Cu(110) surface carrying 8.4 adsorbed nitrogen atoms per nm², with no termination before adsorption, 0.72 nm² cell
functional: r2SCAN+rVV10
remark: a rebuilt layer, which a real surface needn't reach; from a provisional projection
arithmetic mean of the N-Cu ICOHP over added N atoms bonded to 4 Cu: -3.46 eV
mean nitrogen–copper bond order (ICOBI) for added nitrogen bound to 4 Cu: 0.45